compound	space group	case	theory	remark	result
Al2CS	P-3m1	-	r²SCAN+rVV10	-	density 2.64 g/cm³; energy above competing phases -28 meV/atom; cohesive energy 5.30 eV/atom
PrAu9Zn3	C2/m	-	r2SCAN	4f moments left out	net magnetic moment 0.0 μB per atom
NdRh2P	Cmcm	-	r2SCAN	-	density 8.90 g/cm³; energy above competing phases -7 meV/atom; states at Fermi level 0.44 per eV per atom
Al16Ti7TcO40	Fmm2	-	r2SCAN	-	density 3.82 g/cm³; energy above competing phases 37 meV/atom; cohesive energy 6.48 eV/atom
Sc4CoGe8	Pmm2	-	PBEsol	-	volume 17 Å³ per atom
VSbO5	Pnma	-	r²SCAN+U	-	shear modulus 53 GPa; Young's modulus 137 GPa
Bi2SbTe	R-3m	-	r²SCAN+rVV10	-	net magnetic moment 0.0 μB per atom
beta-NbPt3	-	(10-1)-oriented surface	r2SCAN	-	work function 4.9 eV